A Ga atom (bonded to 4 O at 1.83 to 1.89 Å) in amorphous Ga-Zn oxide (Ga:Zn = 5:1) (defect-free, quenched sample 7) was studied in LAK on r²SCAN geometries (remark: such values missed their lab check; a learned potential made the glass), where its quadrupole coupling C_Q of ⁷¹Ga equals -19.5 MHz.
Within hybrid DFT (HSE06), a complex of substitutional C on the O site and Cu in an interstitial position in monoclinic hafnium(IV) oxide (P2$_1$/c) (charge 0, spin 1/2, on the O site with 4 Hf at a mean 2.20 Å, about C1 symmetry, nucleus: Hf with 6 O at 2.04 to 2.25 Å and 1 C at 2.33 Å, 2.33 Å from the atom with the most spin) (remark: hardly checked against measurements for such a metal; the isotropic part lacks core polarization) is found to have a principal ¹⁷⁷Hf hyperfine value (smallest in size) of 79.8 MHz, a principal ¹⁷⁷Hf hyperfine value (middle in size) of 80.5 MHz and a principal ¹⁷⁷Hf hyperfine value (largest in size) of 121 MHz.
A Ga atom (bonded to 4 O; to 5 O without the defect; 2.67 Å from the defect) at interstitial H (charge +1; as a hydroxyl; nearest metals Ga at 2.3 Å, Ga at 2.4 Å, Ga at 2.7 Å, Ga at 2.7 Å and Ga at 3.0 Å) in amorphous Ga2O3 was studied in DFT (r2SCAN) (remark: such values missed their lab check; a learned potential made the glass), where its quadrupole coupling C_Q of ⁷¹Ga equals 22.9 MHz and its field-gradient asymmetry η equals 0.39.
Within DFT (r2SCAN), an In atom (bonded to 6 O; 2.70 Å from the defect) at interstitial H (charge +1; as a hydroxyl; nearest metals Zn at 2.4 Å, Zn at 2.4 Å, In at 2.7 Å, In at 2.9 Å and Ga at 3.0 Å) in amorphous phase of In-Ga-Zn-O with 3:1:1 cation stoichiometry (remark: not checked against measurements; a learned potential made the glass; without the cell's charged background, about 0.2 eV higher per unit of positive charge; with the core hole its sign may differ) is found to have an initial-state In 1s binding-energy shift (relative to its element's mean in the defect-free film) of 0.15 eV and an initial-state In 1s binding-energy shift (relative to the same atom without the defect) of -0.01 eV.
The reaction Si-H* + Al(OMe)3 → Si-Al(OMe)2* + MeOH (ligand exchange on a hydrogen-ended surface) on hydrogen-passivated Si(100)-2×1 surface with one H bonded to each dimer Si atom (A$_{cell}$ = 1.18 nm²) was studied in HSE06-D3(BJ)//r²SCAN+rVV10 with a ωB97M-V cluster correction (remark: not checked against measurements), where its activation barrier (from the adsorbed state) equals 1.13 eV, its transition-state energy (relative to the separated reactants) equals 0.50 eV, its reverse barrier (from the adsorbed products) equals 1.07 eV and its overall barrier (largest rise from any state to a later one, desorption included) equals 1.25 eV.
Pd in an interstitial position in vanadium(III) nitride (P$\bar{6}$m2) was studied in PBEsol on r²SCAN geometries (remark: not checked against measurements; it pushes an atom of V off its site), where its solution energy (against bulk Pd) equals 13.20 eV.
Within PBEsol on r²SCAN+rVV10 geometries, perovskite BaTiO3 with 3 Nd for Ba and 3 Al for Ti in 8 formula units (one quasi-random cell, stress-free, space group P1, pseudocubic axes a ≤ b ≤ c) (remark: this method missed its lab check) is found to have an optical permittivity along a of 5.67, an optical permittivity along b of 5.78 and an optical permittivity along c of 5.75.
CHOH on Ru(0001) with 1.3 chd nm⁻² preadsorbed (1.59 nm² cell, chd: 1,3-cyclohexadiene) was studied in rev-vdW-DF2 (remark: this method missed its lab check on clean surfaces; an adsorbed state may be short-lived; the search may have missed a lower arrangement of the layer; the clean surface's cell may differ in width), where its change in adsorption energy from the clean surface (positive if weaker) equals 0.02 eV.
Within PBEsol on HSE06 geometries, a regular C-C bond with added F (charge -1; 0.2 Å into the 4H-SiC from the interface at the Si face (0001) of 4H-SiC; nearest its centre are H at 0.7 Å, C at 0.9 Å and C at 1.7 Å) in a stack of model 4 of the polar SiO$_2$/4H-SiC interfaces (remark: atoms' shifts narrowly missed their lab check; one small model of the interface; the passivant doesn't stay bonded at the defect) is found to have an initial-state Si 2p binding-energy shift caused by the defect (one atom 3.0 Å from the defect's centre) of -0.24 eV, an initial-state O 1s binding-energy shift caused by the defect (one atom 3.2 Å from the defect's centre, the lower in value of 2 sorts there) of -1.50 eV, an initial-state O 1s binding-energy shift caused by the defect (one atom 3.2 Å from the defect's centre, the higher in value of 2 sorts there) of -0.31 eV, an initial-state Si 2p binding-energy shift caused by the defect (one atom 3.4 Å from the defect's centre) of -0.32 eV, an initial-state Si 2p binding-energy shift caused by the defect (one atom 3.5 Å from the defect's centre, the lower in value of 2 sorts there) of -0.96 eV and an initial-state Si 2p binding-energy shift caused by the defect (one atom 3.5 Å from the defect's centre, the higher in value of 2 sorts there) of -0.23 eV.
the aqueous-phase complexation reaction WO(OH)3(H2O)2 + C3H4O4 ⇌ WO(C3H2O4)(OH)(H2O)2 + 2 H2O (ligand, in any protonation state: malonate) was studied in PBE0-D3(BJ)/SMD//B3LYP-D4 with no outer waters (remark: not checked against measurements, and ωB97M-V/SMD's mean absolute error on binding constants is 9.3 log units), where its log10 of the equilibrium constant at 25 °C equals 6.8.
A complex of substitutional N on the O site and substitutional Ti on the Zr site in m-zirconium(IV) oxide (charge 0, spin 1/2, on the O site with 3 Zr at a mean 2.09 Å, about C1 symmetry, nucleus: Ti with 6 O at 1.86 to 2.35 Å and 1 N at 1.96 Å, part of the defect, 1.96 Å from the atom with the most spin) was studied in r²SCAN on HSE06 geometries (remark: not checked against measurements; this charge is never the stable one), where its quadrupole coupling eQVzz/h of ⁴⁷Ti equals -30.6 MHz.
A struck Al lattice atom in aluminium antimonide (F$\bar{4}$3m) (E$_{recoil}$ = 15.7 eV, single run, T = 0 K, N = 144 atoms, CN = 4 (Sb), PKA direction [1 1 0.17], 28° off the PKA→Sb bond vector, impact parameter b = 0.5 Å to Al 4.3 Å ahead) was studied in r²SCAN molecular dynamics, where its kinetic energy of the struck atom (at 36 fs) equals 8.53 eV, its kinetic energy of the struck atom (at 53.74 fs) equals 3.54 eV, its kinetic energy of the struck atom (at 81.68 fs) equals 2.83 eV, its kinetic energy of the struck atom (at 122.09 fs) equals 1.29 eV, its kinetic energy of the struck atom (at 182.39 fs) equals 0.33 eV and its kinetic energy of the struck atom (at 273.4 fs) equals 0.08 eV.
the clean distorted cubic TaN(100) surface with an adsorbed Zn_6 cluster (most stable three-dimensional or standing geometry) was studied in DFT-PBEsol (remark: a soft, vacancy-free slab, unlike the real crystal), where its shortest Zn-Zn distance within the cluster equals 2.46 Å, its shortest distance to a surface N atom equals 2.13 Å, its net Bader charge on the cluster equals -0.20 e, its net Hirshfeld spin moment on the cluster equals 0.0 μB and its adhesion energy against the free cluster frozen in this shape (positive if bound) equals 4.56 eV.
Substitutional Mo on the Ga site in gallium monoarsenide (total spin moment of 2 μB in the +1 charge state and 1 μB in the 0 charge state) was studied in HISS (remark: the spin is unsure; such barriers missed their lab check, and real ones can be far lower), where its classical capture barrier from the configuration-coordinate curves (electron capture at charge +1) equals 1.55 eV, its Marcus capture barrier (electron capture at charge +1) equals 1.69 eV and its Marcus capture barrier (hole capture at charge 0) equals 2.20 eV.
subsurface B migration toward the (100) surface of Mo (B coverage 1.3 nm⁻², lowest-energy subsurface site (depth ≤ 2.15 Å) → lowest-energy adsorption site) was studied in RPBE on rescaled rev-vdW-DF2 geometries (remark: not checked against measurements; a host atom moved far off its site; metastable, as a structure with a displaced host atom lies lower; the saddle leads to a state with a displaced host atom), where its overall barrier (without zero-point energy) equals 0.53 eV.
Within collision-limit rate theory on PBE0-D3(BJ)//ωB97X-D3(BJ), the gas-phase conversion of Ru(OH)Cl(CO)$_3$ to Ru(OH)$_2$(CO)$_3$ via protonolysis by H$_2$O with release of HCl (remark: the same calculation in ωB97M-V missed its lab check on rates; no saddle was found, and the real rate may be far lower) is found to have a log10 of an upper bound on the rate constant in cm³ molecule⁻¹ s⁻¹ (100 °C, high-pressure limit) of -22.0, a log10 of an upper bound on the rate constant in cm³ molecule⁻¹ s⁻¹ (200 °C, high-pressure limit) of -19.3, a log10 of an upper bound on the rate constant in cm³ molecule⁻¹ s⁻¹ (300 °C, high-pressure limit) of -17.5 and a log10 of an upper bound on the rate constant in cm³ molecule⁻¹ s⁻¹ (400 °C, high-pressure limit) of -16.2.
Within DFT (r2SCAN), substitutional vanadium on the Si site in disilicon dinitride oxide (Cmc2$_1$) (most stable configuration of each charge state) (remark: not checked against measurements) is found to have a relaxation volume (charge 0) of 6.7 Å³.
Within ωB97M-V/C-PCM//B3LYP-D4, the aqueous cleavage of the Si-O bond of Si(OH)3-OSi(NH2)3 (a cluster model of silicon oxynitride) by water (helped by H3PO4) (3 further explicit waters, etchant at 1 mol/L, associative path) (remark: this method missed its lab check) is found to have a Gibbs energy of the reactant complex relative to the separated reactants (25 °C) of -21.3 kJ/mol, a Gibbs energy of the first transition state relative to the separated reactants (Si-O forms and 2 H transfers, 25 °C) of 52.5 kJ/mol, a Gibbs energy of the first intermediate relative to the separated reactants (adduct, 25 °C) of 32.8 kJ/mol, a Gibbs energy of the second intermediate relative to the separated reactants (adduct, 25 °C) of 74.6 kJ/mol and a Gibbs energy of the product complex relative to the separated reactants (25 °C) of 1.0 kJ/mol.
Substitutional La on the Si site in dipalladium silicide (P$\bar{6}$2m) (energetically preferred site among the inequivalent ones) was studied in DFT (r2SCAN) (remark: not checked against measurements), where its solution energy (against bulk La and bulk Si) equals 0.61 eV.
Within HSE06 (relaxed in HSE06), an O vacancy holding one H in amorphous In-Sn oxide (In:Sn = 1:1) (mean over sites) (remark: a learned potential made the glass; not checked against measurements) is found to have a lowest single-hop barrier (charge +1, from H on metal to a hydroxyl) of 0.82 eV.
A complex of substitutional Ca on the Ga site and substitutional P on the N site in gallium mononitride (total spin moment of 0 μB in the +3 charge state and 1 μB in the +2 charge state, with a metastable structure in the +3 charge state) was studied in HISS (remark: it has rearranged away from the named sites; one charge is never the lowest (negative U); the same atoms are lower as another defect; such values missed their lab check), where its emission width at 0 K (electron capture at charge +3) equals 0.42 eV.
Substitutional Co on the Al site in aluminium nitride (charge +1, spin 5/2, about C3v symmetry, nucleus: Co with 4 N at 1.90 Å, part of the defect and with the most spin) was studied in DD-PBE0 on HSE06 geometries, where its net spin on the atom (in its Voronoi cell) equals 3.160 electrons.
A Cl atom (in Cl3Hf; bonded to Hf, and to 3 Ta of the surface; one of 2 alike) of the adsorbed product of the step HfCl4 → HfCl3* + Cl* on clean (110) surface of tantalum (adsorbate coverage of 0.81 per nm²) was studied in PBEsol ΔSCF on r²SCAN+rVV10 geometries (remark: its lab check passed, but had no case like this; the product may have lower forms), where its core-level Cl 2p3/2 binding energy (from the Fermi level, calibrated to one measured line) equals 200.28 eV.
A surface O atom (bonded to O and 3 La; 1.5 Å below the adsorbate-free surface's top heavy atom) beside reacted XeF2 (split into Xe (on La) and 2 × F (on La)) on pristine hexagonal La$_2$O$_3$(0001) (adsorbate coverage of 0.83 per nm²) was studied in r²SCAN ΔSCF on r²SCAN+rVV10 geometries (remark: its lab check passed, but had no case like this; the substrate's O line converged slowly; other products may be lower; a little less sure, as it converged slowly), where its core-level O 1s binding-energy shift (relative to the substrate's own line) equals 2.97 eV and its final-state (screening) part of the O 1s shift (relative to the substrate's own line) equals 0.42 eV.